Computed values

We ran r²SCAN+SOC on a (110) slab of Mg2Au3Bi in No. 123 (4.7 Å slab) (remark: doubtful) and found that its density of states within about 0.2 eV of the Fermi energy is 0.398 states/eV per atom. When a (010) slab of PtAu4Ag in No. 36 (7.4 Å slab) is calculated with r²SCAN (remark: doubtful: the cells may differ in a second way, such as a distortion that only some of them made, so their differences needn't come from the stated change), the density of states within about 0.2 eV of the Fermi energy is 0.334 states/eV per atom. We ran LDA on the (100) surface of V8Mo in I4/mmm (17.9 Å film) and found that its density of states within about 0.2 eV of the Fermi energy is 1.357 states/eV per atom. When SiTe in No. 166 is calculated with r²SCAN+rVV10, the density of states within about 0.2 eV of the Fermi energy is 0.100 states/eV per atom.